Calculated properties

r2SCAN run on Al3CoRu2 (No. 65), (100) facet, slab thickness = 8.3 Å finished: density of states within about 0.2 eV of the Fermi level = 0.712 states/eV per atom
rev-vdW-DF2 run on Sb2S3 (P-3m1), sheet, 1 layer finished: mean electron mass = 0.16 m_e